Calculated properties

With r2SCAN+rVV10 with HSE06 band edges, we obtain for Se on Br's site in Nb3SBr7 [P3m1] (site 3d at 0.83 0.17 0.73) a 300 K emission peak width (FWHM) for capture of a VBM hole by the -1 charge state of 0.26 eV.